Simulation summary

Within DFT-r2SCAN, RbSrH2F (P4/mmm) is found to have an E_f of -1.50 eV per atom. Y2RhAg (P4/mmm, #123) was studied in DFT-r2SCAN, where its E_f equals -0.60 eV per atom. Au8Sn2Bi (C2/m, #12) was studied in DFT-r2SCAN, where its E_f equals 0.02 eV per atom. K3ScCr2Se6 (C2/m) was studied in DFT-r2SCAN, where its E_f equals -1.36 eV per atom. Within DFT-r2SCAN, CeCoSiH (P4/nmm, #129) is found to have an E_f of -0.69 eV per atom. Tl3La2NdSe6 (C2/m, #12) was studied in r²SCAN+rVV10, where its E_f equals -1.62 eV per atom. LiBaGdO3 (Cmcm, #63) was studied in DFT-r2SCAN, where its E_f equals -2.99 eV per atom. Within r²SCAN+rVV10, C14H10N2O5Zn (P2/c, #13) is found to have an E_f of -0.33 eV per atom.